Computed values

At the rVV10 level, the Si$_\text{Te}^{×}$ defect (site 2 of 2) in Sc$_8$SiAs$_3$Te$_4$ (R$\bar{3}$m, no. 166) (periodic cell with 32 atoms) shows a density of states within about 0.4 eV of the Fermi level of 0.356 states/eV per atom. According to vdW-DF3-opt2, a (101)-oriented Ni$_2$Zr$_2$Sc surface (P4/mbm, no. 127) (10.4 Å slab) has a calculated band gap of 0.00 eV. According to DFT (PBEsol), a (110)-oriented Cu$_3$TlS$_2$ surface (C2/m, no. 12) (10.9 Å slab) has a calculated smallest direct gap of 0.648 eV. At the BEEF-vdW level, a (110)-oriented Mo$_3$TaTi$_2$ surface (P4mm, no. 99) (8.9 Å slab) shows a work function of 4.68 eV. At the DFT (PBEsol) level, the Ge$_\text{P}$ defect in Al$_6$N$_5$P (P31m, no. 157) (substituted fraction x = 1/6) shows a net spin moment of the cell of 1 μB and a largest spin moment on one atom of 0.252 μB. At the HSEsol level, a (001) film of LaRuSn (about 10 Å thick (on the ordered crystal's own axes), with Lu for the outermost La) shows a calculated band gap of 0.00 eV. According to SevenNet-0 (machine-learned potential), the Hf$_\text{Ti}$ defect (site 1 of 2) in Ti$_3$TaC$_4$ (Cmmm, no. 65) (substituted fraction x = 1/12) has a substitution energy of 0.17 eV. According to LDA (VWN), a sheet of Na2PtI6 (R-3) (1 layer) has a calculated band gap of 1.40 eV. According to hybrid DFT (HSE06), a (100)-oriented ordered PbSe$_{0.75}$Te$_{0.25}$ surface (Imm2, no. 44) (6.2 Å slab) has a calculated smallest direct gap of 1.472 eV. According to DFT (r2SCAN), the (11-20) surface of InGaO2 (R-3m) (9.0 Å film) has an ionization energy of 4.29 eV. According to DFT (PBEsol), the Au$_\text{Cu}$ defect (site 3 of 3) in Cu$_9$Hf$_2$Sc (C2/m, no. 12) (substituted fraction x = 1/27) has a substitution energy of -0.26 eV. At the DFT (r2SCAN) level, Ga$_2$La (Fd$\bar{3}$m, no. 227) shows a density of states within about 0.4 eV of the Fermi level of 0.487 states/eV per atom. At the WC level, Ga substituting for Mg in Mg6TiO8 (Fm-3m) (16.7% Ga) (remark: doubtful: a missing or small moment may come from starting with too little spin, or none) shows a net spin moment of the cell of 0.000 μB and a largest spin moment on one atom of 0.000 μB. At the PET-OMat-S (machine-learned potential) level, the V$_\text{Mg}^{×}$ defect (site 2 of 2) in CdMg$_2$TeO$_6$ (R3, no. 146) (supercell size: 40 atoms, reference: pure elements) shows a formation energy of 8.27 eV. According to vdW-DF3-opt1, the (010) surface of Pt2B (Pnnm) (11.2 Å film) (remark: doubtful) has a density of states within about 0.2 eV of the Fermi level of 0.440 states/eV per atom. At the DFT (PBEsol) level, the Hf$_\text{Zr}$ defect in Zr$_2$Mg (C2/m, no. 12) (substituted fraction x = 1/24) shows a substitution energy of 0.01 eV. At the hybrid DFT (HSE06) level, a (001)-oriented Cr$_2$V$_3$ surface (I4/mmm, no. 139) (7.3 Å slab) shows a calculated band gap of 0.00 eV. At the SCAN+rVV10 level, Si$_6$C (R3m, no. 160) shows a density of states within about 0.4 eV of the Fermi level of 0.064 states/eV per atom. According to vdW-DF3-opt1, Sn substituting for C in Si2CN4 (Aea2) (1 in 4) (remark: doubtful: it includes the strain energy of another functional's geometry) has a substitution energy of 3.44 eV. According to DFT (PBEsol), the Sr$_\text{Ba}$ defect (9-fold site) in Al$_5$Ba$_5$P (P$\bar{6}$m2, no. 187) (substituted fraction x = 1/15) has a substitution energy of 0.16 eV. According to PET-MAD-S 1.6 (machine-learned potential), MoNa$_4$N$_2$SO (P1, no. 1) has an elastic Debye temperature of 322.7 K. At the hybrid DFT (HSE06) level, a (001)-oriented Ru$_6$WTi$_5$ surface (Immm, no. 71) (19.4 Å slab) shows a density of states within about 0.2 eV of the Fermi level of 0.412 states/eV per atom. At the optB88-vdW level, a (001)-oriented SnCu$_2$Pd$_2$ surface (C2/m, no. 12) (13.6 Å slab) (remark: doubtful: it includes the strain energy of another functional's geometry) shows a surface energy of 1.54 J/m2. At the DFT (r2SCAN) level, the Au$_\text{Ag}$ defect (site 4 of 5) in Al$_7$Ag$_5$ (Pm, no. 6) (substituted fraction x = 1/10) shows a density of states within about 0.4 eV of the Fermi level of 0.301 states/eV per atom. According to BEEF-vdW, the V$_\text{Pd}^{×}$ defect (site 3 of 5) in AgPd$_{14}$Nb (P4/mmm, no. 123) (periodic cell with 32 atoms) has a density of states within about 0.4 eV of the Fermi level of 1.099 states/eV per atom. According to DFT (PBEsol), ordered InP$_{0.4}$Sb$_{0.6}$ (Immm, no. 71) has a calculated band gap of 0.00 eV. According to DFT (PBEsol), Co3Pt4Ni2 (C2/m) has a volume of 12.7 Å³/atom. According to DFT (r2SCAN), AgLiMnAsTe4 (I-4) has a density of states within about 0.4 eV of the Fermi level of 0.235 states/eV per atom, a spin polarisation near the Fermi level of 14.33 %, a largest spin moment on one atom of 4.229 μB and an energy of mixing from AgLi2AsTe4 and AgMn2AsTe4 in the I-42m structure of -22.72 meV/atom. At the PBEsol+DMFT level, SrMnNiAs2 (I-4m2) shows a largest lasting moment of a d shell in the paramagnet of 2.572 μB and a largest instantaneous moment of a d shell of 3.018 μB. According to PET-OMat-S (machine-learned potential), a neutral C vacancy (site 2 of 6) in WMoSi4C6 (P3m1) (48-atom cell, from the pure elements) has a formation energy of 1.87 eV. According to DFT (r2SCAN), a (100)-oriented Ba$_3$Ge$_4$ surface (Immm, no. 71) (8.5 Å slab) has a work function of 2.69 eV. At the hybrid DFT (HSE06) level, a (0001)-oriented SnCa$_3$ surface (P6$_3$/m, no. 176) (11.0 Å slab) shows a work function of 3.12 eV.